Simulation summary

1. Sc4Te4Se(110) [C2/m, monoclinic], film 7.5 angstroms in thickness: HSE06 (remark: doubtful: it includes the strain energy of another functional's geometry) surface energy per unit area 0.92 J m-2
2. Mg2HgZnSe4(100) [I-42m, tetragonal], film 8.9 angstroms in thickness: r²SCAN (remark: doubtful: it includes the strain energy of another functional's geometry) surface energy per unit area 0.84 J m-2
3. Mg2ZnO3 [Cmmm], (010) surface, 19.1 Å film: r²SCAN surface energy per unit area 0.97 J m-2
4. V2Se3 [P-1], (110) surface, 8.0 Å film: r²SCAN (remark: not the ground state; doubtful) surface energy per unit area 0.68 J m-2
5. TaFe(110) [Pm-3m, cubic], film 6.4 angstroms in thickness: HISS (remark: doubtful: it includes the strain energy of another functional's geometry) surface energy per unit area 2.76 J m-2
6. Cd2In2O5(11-20) [R3m, rhombohedral], film 5.3 angstroms in thickness: MACE-MPA-0 (machine-learned potential) surface energy per unit area 0.84 J m-2
7. ScSeS(100) [P2_1, monoclinic], film 7.4 angstroms in thickness: WC (remark: doubtful: it includes the strain energy of another functional's geometry) surface energy per unit area 0.68 J m-2
8. Ga2Al2AsSb3(010) [Cm, monoclinic], film 4.3 angstroms in thickness: PET-MAD-S 1.6 (machine-learned potential) surface energy per unit area 0.53 J m-2
9. CaInBr3(010) [Cmcm, orthorhombic], film 13.8 angstroms in thickness: PBEsol surface energy per unit area 0.11 J m-2
10. MnCu3Al4(110) [P4/mmm, tetragonal], film 6.2 angstroms in thickness: HSE06 (remark: doubtful: it includes the strain energy of another functional's geometry) surface energy per unit area 1.02 J m-2
11. BaZn2InSn(100) [P4/nmm, tetragonal], film 7.0 angstroms in thickness: PBEsol surface energy per unit area 0.80 J m-2
12. YPtPdIn(110) [F-43m, cubic], film 11.8 angstroms in thickness: r²SCAN surface energy per unit area 1.08 J m-2
13. WCrFeAl(110) [F-43m, cubic], film 6.2 angstroms in thickness: HSE06 (remark: doubtful: it includes the strain energy of another functional's geometry) surface energy per unit area 1.50 J m-2
14. AgAl [P4/mmm], (100) surface, 12.8 Å film: MACE-MPA-0 (machine-learned potential) surface energy per unit area 0.79 J m-2
15. Hf2CoN2(001) [I4/mmm, tetragonal], film 11.6 angstroms in thickness: r²SCAN (remark: doubtful: the cells may be in different spin or electronic states, so their differences needn't come from the stated change) surface energy per unit area 1.58 J m-2
16. LaPd2Ga(11-20) [R-3m, rhombohedral], film 8.8 angstroms in thickness: PBEsol surface energy per unit area 1.26 J m-2
17. SrInN(100) [P4/nmm, tetragonal], film 3.8 angstroms in thickness: r2SCAN+D3(BJ)-ATM surface energy per unit area 0.80 J m-2
18. Ti4C2O(001) [C2/m, monoclinic], film 9.2 angstroms in thickness: BEEF-vdW (remark: doubtful: it includes the strain energy of another functional's geometry) surface energy per unit area 2.22 J m-2
19. SrNiF6(11-20) [R-3m, rhombohedral], film 7.1 angstroms in thickness: HISS (remark: doubtful: it includes the strain energy of another functional's geometry) surface energy per unit area 0.19 J m-2
20. Mg5Pt2(001) [C2/c, monoclinic], film 7.5 angstroms in thickness: SevenNet-l3i5 (machine-learned potential) surface energy per unit area 0.80 J m-2
21. CaAu3Zn3(0001) [P6_3/m, hexagonal], film 10.5 angstroms in thickness: HSE06 (remark: doubtful: it includes the strain energy of another functional's geometry) surface energy per unit area 0.82 J m-2
22. Mg2Rh2Si(100) [P4/mbm, tetragonal], film 9.1 angstroms in thickness: PET-OMat-S (machine-learned potential) surface energy per unit area 1.75 J m-2
23. LaRh2P2(100) [P4/nmm, tetragonal], film 6.2 angstroms in thickness: HSE06 (remark: doubtful: it includes the strain energy of another functional's geometry) surface energy per unit area 1.22 J m-2
24. Mg2Zn3S4Se [Cm], (010) surface, 3.9 Å film: PBEsol surface energy per unit area 0.44 J m-2